At the SCAN level, AuAsSe (space group P21/m) shows a density of states within about 0.2 eV of the Fermi energy of 0.418 states/eV per atom.

According to r²SCAN, Zr3Au2In (space group P4/mmm) (-1% strain applied along the [001] axis) has a lattice constant a of 3.155 Å, a c-axis lattice parameter of 12.25 Å, a mass density of 10.65 g/cm^3, a mean nearest-neighbour distance of 2.994 Å, a min. Au–1NN distance of 2.963 Å and a largest Au–ligand distance in the first coordination shell of 3.155 Å.

According to HSE06, RuAuCd2In2 (space group P4/mmm) has a V/N of 22.5 Å³ per atom.

At the EV93 level, MnPd6In (space group I4mm) shows a total magnetic moment per atom of 0.58 μ_B/atom.